DFT results

When tungsten trioxide (space group Pm-3m) (under uniaxial strain of -1.5% in the [001] direction) is calculated with GW (G₀W₀@PBE), the computed min. direct gap is 2.058 eV. In the lab, unstrained WO3 (P21/c) shows a smallest direct gap of 3.5 eV (direct optical gap, photoelectrochemical).
When germanium disulfide (space group I-42d) (under uniaxial strain of +1% in the [110] direction) is calculated with LDA, the computed min. direct gap is 2.413 eV.